{"formula": "Zn(0001) [P63/mmc] grown on FeSe2(010) [Pnnm], coincidence cell 2", "xc": "r²SCAN+rVV10", "minimum interfacial distance [angstrom]": 2.49, "interface dipole barrier [eV]": -0.607}
{"formula": "InNbO4(110) [P2/c]/CuGaS2(110) [I-42d] interface", "xc": "r²SCAN+rVV10 with HSE06 band edges", "Ev(film) - Ev(substrate) [eV]": -2.62, "Ec(film) - Ec(substrate) [eV]": 0.0645}
{"formula": "SrH2(100) [Pnma]/ZnSnSb2(110) [I-42d] interface", "xc": "r²SCAN+rVV10 with HSE06 band edges", "Ev(film) - Ev(substrate) [eV]": -1.95, "Ec(film) - Ec(substrate) [eV]": 1.90}
{"formula": "BaSb2O6(11-20) [P-31m] grown on InPS4(100) [I-4]", "xc": "r²SCAN+rVV10", "ideal work of separation [J m⁻²]": 0.664, "minimum interfacial distance [angstrom]": 2.05, "interface dipole barrier [eV]": -0.267}